With r²SCAN+rVV10, we obtain for Zr-alloyed anatase TiO₂ with 1 Zr on the Ti sublattice per 8 formula units ((001) thin film, 0% in-plane biaxial strain, P-42m, ideal anatase cell setting with a ≤ b) (remark: this method missed its lab check; r2SCAN+rVV10 missed a lab check of how strain shifts anatase's soft mode) a soft-mode frequency along a of 99 cm-1, a soft-mode frequency along b of 99 cm-1, a soft-mode frequency along c of 306 cm-1, a soft-mode share of the ionic permittivity along a of 0.32, a soft-mode share of the ionic permittivity along b of 0.32 and a soft-mode share of the ionic permittivity along c of 0.45.

With r²SCAN on r²SCAN+rVV10 geometries, we obtain for an Al atom (bonded to O and 2 C, and to 3 O of the surface) of intact adsorbed AlMe2(OiPr) on bare α-Al2O3(0001) (coverage 0.73 per nm²) (remark: at best metastable, as a reacted form is lower) a Bader charge of Al (ground state) of 2.47 e, a Bader charge of Al (with the core hole, counting its charge) of 2.70 e and an adsorbate's gain of Bader electrons with the core hole (which overstates the charge transfer) of 0.30.

Calculations on an unsupported (001) nanosheet comprising 6 cationic layers of orthorhombic Pca21-HfO₂ (ε_biaxial = +1.5%, bare slab, polar axis ∥ [001], +/− faces defined by as-cut P) with one-shot HSE06 on r²SCAN+rVV10 orbitals and geometries (remark: not checked against measurements) yield an energy of the equally strained crystal that it was cut from relative to the bulk monoclinic (P21/c) phase without strain of 91.8 meV per cation.

Calculations on the reaction Ir(hfac)(CO)2* + O* → Ir(CF3C(O)CC(CF3)O)(CO)2* + OH* on Ir(211) (hfac: hexafluoroacetylacetonate) with rev-vdW-DF2 (remark: this method puts whole depositions too far uphill) yield a reaction energy (each species adsorbed separately) of 0.16 eV.

Calculations on a substitutional Pb impurity in diamond-cubic germanium (with 1 × 10²⁰ cm⁻³ of charge-neutral defects) with HSE06 (partly with r²SCAN force constants) + T-matrix and Boltzmann transport (remark: the same calculation in r2SCAN missed its lab check) yield a lattice thermal conductivity at 300 K (with only the defect's mass change) of 41.8 W/(m K) and a lattice thermal conductivity at 300 K (with only the defect's force-constant change) of 56.7 W/(m K).

Calculations on an O atom (neighbours Ga at 1.82 Å (which has 4 O), Ga at 1.90 Å (4 O), In at 2.25 Å (5 O), In at 2.56 Å (7 O); 2.57 Å from the defect) at an O vacancy (charge +2; the missing O was bonded to 2 In and 1 Ga; nearest metals Ga at 2.5 Å, In at 2.5 Å, In at 2.6 Å, Ga at 2.7 Å and In at 3.4 Å) in a-InGaO (In:Ga = 1:1) with HSE06 on r²SCAN geometries (remark: such values missed their lab check; a learned potential made the glass) yield a quadrupole coupling C_Q of ¹⁷O of 4.90 MHz and a field-gradient asymmetry η of 0.35.

With HSE06 on r²SCAN geometries, we obtain for an O atom (bonded to 1 Ga and 3 Zn; 3.78 Å from the defect) at interstitial H (charge -1; as H on metal; nearest metals Ga at 1.6 Å, Zn at 2.1 Å, In at 2.7 Å, Zn at 3.2 Å and Ga at 3.3 Å) in amorphous In-Ga-Zn oxide (In:Ga:Zn = 1:3:6) (remark: such values missed their lab check; a learned potential made the glass; usually not the lowest form at this charge; includes a lasting rearrangement of the glass) a quadrupole coupling C_Q of ¹⁷O of 3.62 MHz.

Calculations on a substitutional Na impurity at the In site in zinc-blende indium phosphide (#216) (optimal growth conditions for doping, Na at -0.8 eV and In at -0.5 eV on a chemical-potential scale where the pure elements are 0) with r²SCAN+rVV10 with HSE06 band edges + a polaron self-interaction correction (remark: not checked against measurements) yield a formation energy with Fermi level at valence band top (charge -1) of 3.16 eV and a formation energy with Fermi level in mid gap of 2.46 eV.

With DFT (r2SCAN), we obtain for N_O in a-In₂O₃ (at an O site with original In–O bond lengths of 2.12, 2.15, 2.17 and 2.47 Å) (remark: a learned potential made the glass; not checked against measurements, and a related check on crystals missed; a single hole may be bound too weakly; one site in one model) a transition level below conduction band (0/-1) of 0.17 eV and a transition level above valence band (0/-1) of 0.92 eV.

Calculations on an added molybdenum atom in borosilicate glass with B:Si = 4:15 (q = +2, EF = Eg/2 above the VBM, average of the lowest-energy sites of all cells) with HSE06 on r²SCAN geometries (remark: not checked against measurements; the glass is a bond-switching model) yield a solution energy (against a free Mo atom) of -0.46 eV.

Calculations on gaseous ReOF4 (name: tetrafluorooxorhenium) with ωB97M-V without VV10//ωB97X-D3(BJ) (remark: not checked against measurements) yield a mean static electronic polarizability of 6.47 Å³.

With optB88-vdW//rev-vdW-DF2, we obtain for the reaction hfac* + CH3CH2OH* → Hhfac* + CH3CH2O* on Cu(111) (Hhfac: hexafluoroacetylacetone (enol), hfac: hexafluoroacetylacetonate) (remark: the same calculation in rev-vdW-DF2 missed its lab check; a lower minimum lies just before the saddle) an activation barrier from the separately adsorbed reactants of 0.37 eV.